DFT results

monoclinic Ta-Ag compound TaAg5 (C2/m, No. 12) by r²SCAN => compression modulus 126 GPa
AgCu8In3 (R3m) by PET-OMat-S (machine-learned potential) => compression modulus 104 GPa
Ba3SiS (Imma) by PBEsol => compression modulus 29 GPa
tetragonal Hf-Fe-Cu compound Hf4FeCu3 (P4/mmm, No. 123) by PBEsol => compression modulus 148 GPa
tetragonal W-Ru compound WRu8 (I4/mmm, No. 139) by r²SCAN => compression modulus 331 GPa
cubic Ca-Y-Cu compound CaYCu4 (F-43m, No. 216) by PET-MAD-S 1.6 (machine-learned potential) => compression modulus 78 GPa
tetragonal Mg-Ni-Zn compound MgNi4Zn3 (P4/mmm, No. 123) by MACE-MPA-0 (machine-learned potential) => compression modulus 126 GPa
tetragonal GaAl4P2As3 (I-4m2, No. 119) by MACE-MPA-0 (machine-learned potential) => compression modulus 86 GPa